TaW2SnS8 (space group No. 156), neutral point defect Ta_W (site 2 of 2), 36-atom simulation cell, with respect to the elemental phases; r2SCAN+SOC (remark: doubtful: it includes the strain energy of another functional's geometry); defect formation enthalpy ΔHf -1.2 eV
NbWS4 (space group R3m), neutral S vacancy (site 7 of 8), 36-atom cell, from the pure elements; optB88-vdW (remark: doubtful: it includes the strain energy of another functional's geometry); defect formation enthalpy ΔHf 3.8 eV
Cd6HgTe7 (space group No. 160), neutral point defect Cd_Te (site 2 of 7), 42-atom simulation cell, with respect to the elemental phases; vdW-DF-cx (remark: doubtful: it includes the strain energy of another functional's geometry); defect formation enthalpy ΔHf 3.3 eV
Sc2GeN (space group No. 166), neutral point defect Ge_N, 28-atom simulation cell, with respect to the elemental phases; PBEsol; defect formation enthalpy ΔHf 5.3 eV